First-principles data

ordered In0.25Al0.75P0.5Sb0.25As0.25 in Amm2, #38 by DFT-r2SCAN → ΔH_f -0.45 eV atom⁻¹
TiAuZnIn intermetallic in F-43m, #216 by DFT (LDA) → ΔH_f -0.19 eV atom⁻¹